| crystal | space group | system | method | result |
|---|---|---|---|---|
| C₁₅H₁₇FeI₂N₂O₃ | P1̄, triclinic | - | r2SCAN+rVV10 | V/N 10.8 Å³ per atom |
| Li6HfTi2N6 | P-3 | - | r2SCAN | mean Li Bader volume 2.9 Å³; mean Hf Bader volume 10.3 Å³; mean Ti Bader volume 7.8 Å³; mean N Bader volume 16.0 Å³ |
| Y₆Ge₂AsTe₃ | C2/m, monoclinic | - | r2SCAN+rVV10 | imaginary part of the interband dielectric function at 3 eV 8.4; imaginary part of the interband dielectric function at 5 eV 10 |
| La₅SnTe₄ | I4/m, tetragonal | - | r2SCAN+rVV10 | lightness in the CIE L*a*b* color space 62; colour parameter a* -1; CIE 1976 b* coordinate 7; chroma (C*_ab) 7 |
| Ba3Pa2O5N2 | I4/mmm | - | r2SCAN | effective mass of electrons 4.90 m₀ |
| YFe₁₂B₆ | R3̄m, rhombohedral | - | r2SCAN | density of states at the Fermi level 0.56 per eV per atom |
| Ru₄InSb₁₂ | Im3̄, cubic | 121Sb Mössbauer effect | r2SCAN | Sb Mössbauer isomer shift with respect to InSb -0.67 mm/s; quadrupole coupling eQV_zz at the Sb site 8.85 mm/s; electric field gradient V_zz at Sb -20.2 ×10²¹ V/m²; η_Q(Sb) 0.46 |
| Na₂Pd₂US₄ | C2/m, monoclinic | - | r2SCAN | closest Pd–S contact distance 2.36 Å; closest U–S contact distance 2.65 Å; closest Na–S contact distance 2.91 Å |
| Ba₃YZr₂O₉ | P3̄m1, trigonal | - | r2SCAN | magnetization M 0.07 μ_B/atom |
| ZrPdP | Pnma | - | r2SCAN | (ρλ)_max (worst transport axis) 32.1 ×10⁻¹⁶ Ω m² |
| Mg₂Rh₂Ga₃ | C2/m, monoclinic | - | r2SCAN | Re(ε) at 633 nm -0.37; ε″(633 nm) 13 |
| Zn2Mn3O8 | Pmn21 | - | r2SCAN+U | elastic tensor component C11 354 GPa; elastic tensor component C12 121 GPa; elastic tensor component C13 99.5 GPa; elastic tensor component C22 319 GPa; elastic tensor component C23 98.8 GPa; elastic tensor component C33 210 GPa |